Computed values

* Ga4 S2 Se1 Te1, isolated sheet: GGA-PBE (remark: doubtful: the cell and its end members may not have kept one structure) energy of mixing from Ga2SeS and Ga2TeS as such sheets -0.020 meV/atom
* Ga6Te2SeS3, sheet: PET-OMAD-S (machine-learned potential) (remark: doubtful: the cell and its end members may not have kept one structure) energy of mixing from Ga2SeS and Ga2TeS as such sheets -2.581 meV/atom
* Ga8 S4 Se3 Te1, isolated sheet: HSE (remark: doubtful: it includes the strain energy of another functional's geometry) energy of mixing from Ga2SeS and Ga2TeS as such sheets 3.057 meV/atom